Calculated properties

[DFT-LDA] GeSi6C (space group R3m, #160): density of states within about 0.2 eV of the Fermi energy = 0.040 states/eV per atom